Formula & System & Functional & Remark & Result \\
\hline
interstitial H in amorphous In-Zn-O with an In/Zn atomic ratio of 5/1 & 174-atom sample no. 1 & DD-PBE0 & a learned potential made the glass; not checked against measurements & level depth E$_{C}$ − ε(+1/-1) with each charge at its own most stable site (charge -1 limited to the hydride form) -0.95 eV; (+1/-1) charge transition level below the conduction band minimum, between the most stable site of each charge state -0.55 eV \\
an O vacancy in amorphous In-Zn oxide (In:Zn = 2:1) & mean over samples & HSE06 (relaxed in HSE06) & a learned potential made the glass; not checked against measurements; the RPA puts such levels lower in energy; some of its traps are shallow in r2SCAN, and may ionise in a larger cell & (+2/0) charge transition level below the conduction band minimum, between the most stable site of each charge state -0.50 eV \\
one N atom replacing one O atom in amorphous In-Ga-Zn oxide (In:Ga:Zn atomic ratio 2:2:1) & mean over 4 sites with 1 In + 2 Ga around the replaced O & HSE06 & a learned potential made the glass; not checked against measurements, and a related check on crystals missed; the RPA puts such levels lower in energy & (+/-) defect level below the bottom of the conduction band 0.93 eV \\
nitrogen substituting for oxygen in amorphous indium gallium oxide with In:Ga = 2:1 & at an O site originally bonded to Ga at 1.92 Å, Ga at 1.93 Å, In at 2.12 Å, In at 2.17 Å & r²SCAN & a learned potential made the glass; not checked against measurements, and a related check on crystals missed; a single hole may be bound too weakly; one site in one model & (+/0) defect level below the bottom of the conduction band 0.88 eV; (0/-) defect level below the bottom of the conduction band 0.86 eV; (+/0) defect level above the top of the valence band 0.62 eV; (0/-) defect level above the top of the valence band 0.65 eV \\
interstitial O in amorphous In-Ga-Zn oxide (In:Ga:Zn = 2:3:1) & at a site where it rests at charge 0 as a peroxide ion, with O bonded to Ga at 1.94 Å, In at 2.12 Å, and O bonded to Ga at 2.00 Å, In at 2.61 Å & DD-PBE0 & a learned potential made the glass; not checked against measurements, and a related check on crystals missed; one site in one model; includes a lasting rearrangement of the glass & (0/2-) defect level below the bottom of the conduction band 1.92 eV; (0/2-) defect level above the top of the valence band 1.69 eV \\
a-In-Ga-Zn-O (In:Ga:Zn = 2:1:3) containing an O_i defect & at a site where it rests at charge 0 as a peroxide ion, with O bonded to Zn at 2.01 Å, Zn at 2.01 Å, Zn at 2.05 Å, and O bonded to Zn at 1.92 Å, In at 2.20 Å & HSE06 & a learned potential made the glass; not checked against measurements, and a related check on crystals missed; a single hole may be bound too weakly; one site in one model & (0/-) defect level below the bottom of the conduction band 0.46 eV; (-/2-) defect level below the bottom of the conduction band 1.26 eV; (0/-) defect level above the top of the valence band 1.77 eV; (-/2-) defect level above the top of the valence band 0.97 eV \\
one F atom replacing one O atom in amorphous In-Ga-Zn oxide (In:Ga:Zn atomic ratio 1:3:2) & at an O site originally bonded to Ga at 1.85 Å, Ga at 1.87 Å, Ga at 1.89 Å & HSE06 & a learned potential made the glass; not checked against measurements; one site in one model; the ion has left its site, so it's more like an interstitial near a neutral vacancy & (+/-) defect level below the bottom of the conduction band 0.02 eV \\
oxygen interstitial in a-In$_{2}$O$_{3}$ & at a site where it rests at charge 0 as a peroxide ion, with O bonded to In at 2.12 Å, In at 2.20 Å, and O bonded to In at 2.17 Å, In at 2.21 Å & HSE06 & a learned potential made the glass; not checked against measurements, and a related check on crystals missed; the RPA puts such levels lower in energy; one site in one model & (0/2-) defect level below the bottom of the conduction band 0.23 eV \\
an interstitial O2 molecule in amorphous In-Ga-Zn oxide (In:Ga:Zn = 1:1:2) & at a site beside a void where it rests at charge 0 as a triplet O2 molecule, with O bonded to no metal, and O bonded to Zn at 2.46 Å & HSE06 & a learned potential made the glass; not checked against measurements, and a related check on crystals missed; one site in one model & (0/2-) defect level below the bottom of the conduction band 0.36 eV; (0/-) defect level below the bottom of the conduction band 0.38 eV; (-/2-) defect level below the bottom of the conduction band 0.34 eV \\
N on O's site in amorphous In-Ga-Zn oxide (In:Ga:Zn = 4:2:3) & at an O site originally bonded to Zn at 1.90 Å, In at 2.05 Å, In at 2.19 Å & HSE06 & a learned potential made the glass; not checked against measurements, and a related check on crystals missed; the RPA puts such levels lower in energy; one site in one model; may include the glass's own relaxation & (+/-) defect level below the bottom of the conduction band 0.54 eV \\
interstitial O in amorphous In-Ga-O with an In/Ga atomic ratio of 1/5 & at a site where it rests at charge 0 as a peroxide ion, with O bonded to Ga at 1.88 Å, Ga at 1.96 Å, and O bonded to Ga at 1.87 Å & DD-PBE0 & a learned potential made the glass; not checked against measurements, and a related check on crystals missed; a single hole may be bound too weakly; one site in one model & (0/-) defect level below the bottom of the conduction band 1.28 eV; (-/2-) defect level below the bottom of the conduction band 2.08 eV; (0/-) defect level above the top of the valence band 2.70 eV; (-/2-) defect level above the top of the valence band 1.90 eV \\
F on O's site in amorphous In-Ga oxide (In:Ga = 1:2) & at an O site originally bonded to Ga at 1.82 Å, In at 2.10 Å, In at 2.21 Å & r²SCAN & a learned potential made the glass; not checked against measurements; one site in one model; includes a lasting rearrangement of the glass & (+/-) defect level below the bottom of the conduction band -0.59 eV \\